First-principles data

According to DFT (LDA), a Li_Ta center in D022 TaAl3 (I4/mmm) (1 in every 9 substituted) (remark: doubtful: it includes the strain energy of another functional's geometry) has a substitution energy of 1.19 eV.
At the r²SCAN+SOC level, a Hf_Sc center (next to 12 Al, 1 La and 3 Sc) in LaSc3Al8 (P3m1) (1 in every 9 substituted) (remark: doubtful: it includes the strain energy of another functional's geometry) shows a substitution energy of 0.21 eV.
According to MACE-MPA-0 (machine-learned potential), Sb substituting for P (site 4 of 4) in In2GaP3 (Pmm2) (1 in 12) has a substitution energy of 0.67 eV.
At the hybrid DFT (HSE06) level, a Pb_Pt center (site 1 of 2) in D024 TiPt3 (1 in every 24 substituted) shows a substitution energy of 3.04 eV.
At the DFT (r2SCAN) level, a Nb_Ta center in TaPt9Cu2 (P4/mmm) (1 in every 4 substituted) shows a substitution energy of 0.22 eV.
According to hybrid DFT (HSE06), a Sn_As center (site 2 of 2) in Ca8As5S (I-4) (1 in every 10 substituted) has a substitution energy of 1.32 eV.
At the optPBE-vdW level, V substituting for Ta (next to 8 Mo and 6 Ta) in Ta3Mo5 (I4mm) (1 in 12) (remark: doubtful: it includes the strain energy of another functional's geometry) shows a substitution energy of 0.25 eV.
At the r²SCAN+rVV10 level, a N_Se center (site 1 of 2) in 4H(b)-TaSe2 (1 in every 24 substituted) shows a substitution energy of 0.11 eV.